First-principles data

Crystal & Case & Theory & Remark & Result \\
\hline
CH3C(O)CHC(CH2)O adsorbed on Ru(0001) precovered with 15.7 Si per nm² & 1.59 nm² cell & rev-vdW-DF2 & this method missed its lab check on clean surfaces; the search may have missed a lower arrangement of the layer & formation energy (against CH4(g), H2O(g) and H2(g)) 3.25 eV \\
an interstitial N2 molecule in amorphous InGaZnO4 of low density (5.53 g/cm³) & at a site beside a void where it rests at charge 0 as an N2 molecule, with N bonded to no metal, and N bonded to no metal, Fermi level at the conduction band minimum, against N2 gas & HSE06 (relaxed in HSE06) & a learned potential made the glass; not checked against measurements; without dispersion; one site in one model & formation energy (charge 0) 0.63 eV \\